First-principles data

Q: What does r²SCAN give for Ba3P7W6 (Amm2, No. 38)?
A: The density is 7.37 g/cm3, the cohesive energy of the solid is 5.41 eV/atom and the density of states at the Fermi level is 0.229 per eV per atom.

Q: What does r²SCAN give for TlPo (Fm-3m)?
A: The density is 9.81 g/cm3, the signed distance to the hull of all other phases (positive above) is 102 meV per atom, the cohesive energy of the solid is 2.26 eV/atom and the density of states at the Fermi level is 0.53 per eV per atom.

Task: estimate the r2SCAN+rVV10 result for NbTeI (C2/m).
Answer: density 6.61 g/cm3, signed distance to the hull of all other phases (positive above) 9 meV per atom, cohesive energy of the solid 4.19 eV/atom and density of states at the Fermi level 0.33 per eV per atom

Task: estimate the r²SCAN result for C4Mo2ScTi (R-3m, No. 166).
Answer: density 6.50 g/cm3, signed distance to the hull of all other phases (positive above) 62 meV per atom, cohesive energy of the solid 6.79 eV/atom and density of states at the Fermi level 0.36 per eV per atom

Task: estimate the optB88-vdW result for BaGeRh (P4/nmm, No. 129).
Answer: density 6.26 g/cm3 and density of states at the Fermi level 0.91 per eV per atom

Q: What does r²SCAN give for OsTaV2 (Fm-3m, No. 225)?
A: The density is 13.72 g/cm3, the signed distance to the hull of all other phases (positive above) is 88 meV per atom, the cohesive energy of the solid is 6.67 eV/atom and the density of states at the Fermi level is 0.43 per eV per atom.

Q: What does r²SCAN give for Cd4O7Rb4Sr (C2/c, No. 15)?
A: The density is 5.30 g/cm3, the signed distance to the hull of all other phases (positive above) is 22 meV per atom and the cohesive energy of the solid is 3.26 eV/atom.

Q: What does r²SCAN give for Ag2Hf3Ta (P4mm, No. 99)?
A: The density is 13.12 g/cm3, the signed distance to the hull of all other phases (positive above) is 136 meV per atom, the cohesive energy of the solid is 5.42 eV/atom and the density of states at the Fermi level is 0.78 per eV per atom.

Task: estimate the r²SCAN result for InPd3 (P63/mmc, No. 194).
Answer: density 11.25 g/cm3, signed distance to the hull of all other phases (positive above) 26 meV per atom, cohesive energy of the solid 4.15 eV/atom and density of states at the Fermi level 0.46 per eV per atom

Task: estimate the GGA-PBEsol result for Y6Cu5Si7 (P-62m).
Answer: density 5.31 g/cm3 and density of states at the Fermi level 0.54 per eV per atom

Task: estimate the r2SCAN+rVV10 result for SbTe2 (P-3m1, No. 164).
Answer: density 6.57 g/cm3, signed distance to the hull of all other phases (positive above) 64 meV per atom, cohesive energy of the solid 2.64 eV/atom and density of states at the Fermi level 0.68 per eV per atom

Task: estimate the r²SCAN result for Bi2Cl8Hg3Se2 (C2/m, No. 12).
Answer: density 5.73 g/cm3, signed distance to the hull of all other phases (positive above) -23 meV per atom and cohesive energy of the solid 2.33 eV/atom

Task: estimate the r²SCAN result for BaSn2Zn2 (P4/nmm, No. 129).
Answer: density 6.56 g/cm3, signed distance to the hull of all other phases (positive above) -21 meV per atom, cohesive energy of the solid 2.77 eV/atom and density of states at the Fermi level 0.25 per eV per atom
Experimentally, it has a density of 6.63 g/cm³ (CaBe2Ge2 type, measured density).

Q: What does r²SCAN give for CuIn4 (Im-3m)?
A: The density is 7.17 g/cm3, the cohesive energy of the solid is 2.66 eV/atom and the density of states at the Fermi level is 0.408 per eV per atom.

Task: estimate the r²SCAN result for Na2O6PbTe (R-3, No. 148).
Answer: density 6.42 g/cm3, signed distance to the hull of all other phases (positive above) 41 meV per atom and cohesive energy of the solid 3.78 eV/atom

Q: What does GGA-PBEsol give for BaC4Cd (Fmmm, No. 69)?
A: The density is 4.79 g/cm3 and the density of states at the Fermi level is 0.43 per eV per atom.